compound	case	method	remark	result
amorphous-phase Al₃O₃N	reaction Al-N + H2O → Al-OH + H-N of one molecule with one Al-N bond, attack at Al bearing 3 O and 1 N, at one 1.87 Å bond selected for a low-energy TS, leaving N attached to 4 Al with its other bonds at 87°, 116° and 129° to this one	transition-state theory on r²SCAN+rVV10	not checked against measurements; a learned potential made the glass; other bonds change too; may be several orders of magnitude too high; the search is unsure in glasses with a metal; includes the molecule's move from another atom, where it may react more easily; rough, as the saddle's unstable mode wasn't resolved; the attacked bond doesn't fully break; no tunnelling or back reaction	log10 of the rate constant in s⁻¹ from the pre-reaction complex at 25 °C 6.0
an O vacancy near the interface of amorphous Al2O3 on amorphous SiO2	2.6 Å into the amorphous Al2O3 from interface 1, at a site bonded to 3 Al, Fermi level at the VBM of amorphous Al2O3, against O2 molecules	r²SCAN	one site in one model; not converged with the cell's size; not checked against measurements	ΔHf (q = -2) 15.29 eV
gaseous PtH2⁻	doublet, anion of: platinum dihydride	ωB97X-D3(BJ)	-	harmonic vibrational frequency of mode 1 of 3 (ascending order) 633 cm-1; harmonic vibrational frequency of mode 2 of 3 (ascending order) 1769 cm-1; harmonic vibrational frequency of mode 3 of 3 (ascending order) 1991 cm-1
anatase TiO₂:In (2 In replacing Ti, 1 O vacancy, 8-formula-unit cell)	relaxed to zero stress, lowest-energy configuration sampled, SG P1, axes as in ideal anatase, a ≤ b	PBEsol	not checked against measurements; the anatase cell is probably only metastable; the anatase cell is partly reconstructed; an anion lies between two sites, so this means little; includes local shifts around the defects	mean Ti polar displacement along the a axis 0.038 Å; mean Ti polar displacement along the b axis 0.008 Å; mean Ti polar displacement ⟨uc⟩ 0.047 Å; P_ion (formal charges) 6.4 μC/cm²
tetragonal (P42/nmc) ZrO2 with Ba on 6.25% of the cation sites and compensating vacancies on 3.12% of the O sites	clamped to the polar phase's (001) plane at -2% biaxial strain, in its own lowest orientation, one quasi-random Zr30Ba2O62 cell	r²SCAN+rVV10	not checked against measurements; the tetragonal cell is distorted, and is tetragonal only on average	tr(ε∞)/3 4.99
amorphous In-Ga-Zn oxide (In:Ga:Zn = 3:1:2)	Zn atom (bonded to 4 O; 2.42 Å from the defect) at an O vacancy (charge +2; the missing O was bonded to 1 In, 1 Ga and 2 Zn; nearest metals Ga at 1.9 Å, In at 2.4 Å, Zn at 2.4 Å, Zn at 2.9 Å and Zn at 3.0 Å)	r²SCAN	not checked against measurements; a learned potential made the glass; includes a lasting rearrangement of the glass; without the cell's charged background, about 0.2 eV higher per unit of positive charge; with the core hole its sign may differ	initial-state contribution to the Zn 1s binding energy shift from the average over Zn atoms in the defect-free film 0.34 eV; ΔEB(Zn 1s, initial state) with respect to the same site in the defect-free cell 0.19 eV
ZrCl₄ on hydroxylated rutile SnO₂(110) (4.7 terminal OH, 4.7 bridging OH per nm²)	undissociated, 0.78 molecules/nm²	r²SCAN+rVV10	not checked against measurements; depends on the slab's thickness	adsorption energy, defined as E(adsorbate/surface) − E(surface) − E(free adsorbate) -1.85 eV
OH-terminated α-Al₂O₃(0001) with a bridging-OH coverage of 15.3 per nm²	reaction O-H* + AlMe3 → O-AlMe2* + CH4 (first ligand exchange), 1.37 nm² simulation cell	r²SCAN+rVV10	-	Bader atomic charge Q(H) of the reacting atom in the transition-state structure 0.49 e; Bader atomic charge Q(Al) of the reacting atom in the transition-state structure 2.47 e; Bader atomic charge Q(C) of the reacting atom in the transition-state structure -0.57 e